Computed values

| Compound | Space group | System | Functional | Remark | Result |
|---|---|---|---|---|---|
| θ-Al2O3 | C2/m | vacancy of O, charge -1, spin 1/2, on the O site with 3 Al at a mean 1.79 Å, about Cs symmetry, nucleus: Al with 5 O at 1.89 to 2.07 Å, with the most spin | PBEsol on HSE06 geometries | - | quadrupole coupling constant CQ(²⁷Al) -2.76 MHz; spin density integrated over the atom's Voronoi cell 0.201 electrons |
| wurtzite aluminum nitride | #186 | O at an interstitial site (O_i), charge -1, spin 1/2, about Cs symmetry, nucleus: Al with 5 N at 1.92 to 2.05 Å, 2.05 Å from the atom with the most spin | r2SCAN on HSE06 geometries | this charge is never the stable one | quadrupole coupling constant CQ(²⁷Al) 2.06 MHz; spin density integrated over the atom's Voronoi cell 0.018 electrons |
| α-quartz SiO2 | P3221 | Al on Si's site next to interstitial Cu, charge +1, spin 1/2, about C1 symmetry, nucleus: Al with 4 O at 1.67 to 1.81 Å, part of the defect, 2.73 Å from the atom with the most spin | DD-PBE0 on HSE06 geometries | the sign means little, as η is near 1 | quadrupole coupling constant CQ(²⁷Al) -14.6 MHz |